bare monoclinic ZrO2(-111), O atom (bonded to O and 2 Zr of the surface) of adsorbed atomic O, coverage 0.75 per nm² by PBEsol ΔSCF on r2SCAN+rVV10 geometries (remark: not checked against measurements; less sure, as electrons probably drifted into a level that the hole pulls down) -> XPS chemical shift of O 1s vs. O bonded to 2 H in H$_2$O(g) -2.31 eV
OH-terminated α-cristobalite SiO$_2$(101) bearing 4.9 single Si–OH groups per square nanometer, O atom (in C3H7O2V; bonded to C and V; accepting an H bond from O) of the adsorbed product of the step O-VO(OiPr)2* + H → O-VO(OiPr)* + iPrOH (earlier: VO(OiPr)3 binds at O-H and loses OiPr as iPrOH), surface coverage 0.61 nm⁻² by PBEsol ΔSCF on r2SCAN+rVV10 geometries (remark: not checked against measurements; the product may have lower forms) -> core-level O 1s binding-energy shift (relative to O bonded to C and V in gaseous VO(OiPr)3) -0.31 eV
amorphous GaZnO_x (Ga/Zn = 1/5), O atom (neighbours Zn at 1.84 Å (which has 4 O), Zn at 1.88 Å (4 O), Zn at 1.89 Å (4 O); 3.46 Å from the defect) at an O vacancy holding one H (charge -1; as H on metal; the missing O was bonded to 4 Zn; nearest metals Zn at 1.6 Å, Zn at 1.8 Å, Zn at 2.1 Å, Zn at 2.3 Å and Zn at 3.1 Å) by HSE06 ΔSCF on r2SCAN geometries (remark: not checked against measurements; a learned potential made the glass; it may ionize in a larger cell; metals trap two of the electrons, and in HSE06 such forms are almost never as stable as charge +1; without the cell's charged background, about 0.2 eV higher per unit of positive charge) -> O 1s BE shift vs. mean O BE of the defect-free film -0.79 eV